Compound; Case; Theory; Remark; Solution energy (relative to the free gas, negative if bound) [eV]
As2Se3 in the amorphous state; one He atom, at one cell's lowest site, centred 3.2 Å from the nearest atom of the undisturbed glass, closest contact He to As 3.24 Å; r2SCAN on r2SCAN+rVV10 geometries; "not checked against measurements; a learned potential made the glass"; 0.03